1. ScPbIO₆ [P312]: WC directionally averaged hole effective mass (harmonic mean) 0.592 m_e